Simulation summary

[HSE06 on r2SCAN+rVV10 geometries] 5-layer stack of WSe2 in AbA BcB CbC BcB CaC stacking, stacking written from the bottom layer up, anion sites capitalized (remark: not checked against measurements): conduction-band minimum (CBM) located 0.53 of the way from Γ to K, measured from the upper-surface vacuum level = -3.669 eV, layer 1 character of the conduction-band minimum (bottom layer = 1) = 10 %, layer 2 character of the conduction-band minimum (bottom layer = 1) = 26 %, layer 3 character of the conduction-band minimum (bottom layer = 1) = 36 %, layer 4 character of the conduction-band minimum (bottom layer = 1) = 23 %, layer 5 character of the conduction-band minimum (bottom layer = 1) = 5 %
[r2SCAN+rVV10] a 5-layer stack of MoS2 in AbA BcB CbC BcB CaC stacking, sites lettered from the bottom, anions in capitals (remark: not checked against measurements): conduction band minimum at K relative to the top vacuum level = -4.494 eV, layer 1 character of the conduction-band minimum (bottom layer = 1) = 100 %, layer 2 character of the conduction-band minimum (bottom layer = 1) = 0.00 %, layer 3 character of the conduction-band minimum (bottom layer = 1) = 0.00 %, layer 4 character of the conduction-band minimum (bottom layer = 1) = 0.00 %, layer 5 character of the conduction-band minimum (bottom layer = 1) = 0.00 %
[r2SCAN+rVV10] a 5-layer stack of WS2 in AbA BaB AbA BaB AbA stacking, sites lettered from the bottom, anions in capitals (remark: not checked against measurements): conduction-band minimum (CBM) located 0.53 of the way from Γ to K, measured from the upper-surface vacuum level = -4.104 eV, layer 1 character of the conduction-band minimum (bottom layer = 1) = 8 %, layer 2 character of the conduction-band minimum (bottom layer = 1) = 25 %, layer 3 character of the conduction-band minimum (bottom layer = 1) = 33 %, layer 4 character of the conduction-band minimum (bottom layer = 1) = 25 %, layer 5 character of the conduction-band minimum (bottom layer = 1) = 8 %
[r2SCAN+rVV10] a 5-layer stack of BN in Ab Bc Ab Ca Ab stacking, sites lettered from the bottom, anions in capitals (remark: not checked against measurements): conduction band edge at M with respect to the vacuum level above the slab = -1.210 eV, layer 1 character of the conduction-band minimum (bottom layer = 1) = 7 %, layer 2 character of the conduction-band minimum (bottom layer = 1) = 48 %, layer 3 character of the conduction-band minimum (bottom layer = 1) = 28 %, layer 4 character of the conduction-band minimum (bottom layer = 1) = 13 %, layer 5 character of the conduction-band minimum (bottom layer = 1) = 3 %